Calculated properties

| Formula | Symmetry | Method | Constant-volume specific heat (Cv, 298 K) [J/(g K)] |
|---|---|---|---|
| BaGeTeO6 | P312, #149 | r²SCAN | 0.379 |